Computed values

| formula | symmetry | method | result | measured |
|---|---|---|---|---|
| B2 PdAl | - | PBEsol | formation energy -0.90 eV atom⁻¹ | PdAl (phase not stated): formation enthalpy -0.846 eV/atom (298 K) |
| KI | Fm-3m | revPBE+D3 | polycrystalline shear modulus G 6.14 GPa; aggregate Young's modulus 15.8 GPa; Poisson's ratio of a randomly oriented polycrystal 0.282; C<sub>11</sub> 32.7 GPa; C<sub>12</sub> 1.8 GPa; C<sub>13</sub> 1.8 GPa | shear modulus 6.21 GPa, Young's modulus 14 GPa, Poisson's ratio 0.3, C11 27.3 GPa (single crystal, 295.55 K, Brillouin scattering), C12 4.1 GPa (NaCl structure, 298 K, adiabatic) |